Simulation summary

formula & case & theory & remark & oxygen-17 quadrupolar coupling C_Q [MHz] \\
\hline
InGaZnO$_4$ (amorphous, quench rate = 3 K/ps) & O atom (bonded to 1 In and 2 Ga; 2.55 Å from the defect) at an O vacancy holding two H (charge 0; as two H on metals; the missing O was bonded to 3 In and 1 Zn; nearest metals Zn at 1.9 Å, In at 2.2 Å, In at 2.2 Å, In at 2.3 Å and Ga at 3.1 Å) & LAK on r2SCAN geometries & such values missed their lab check; a learned potential made the glass & 5.20 \\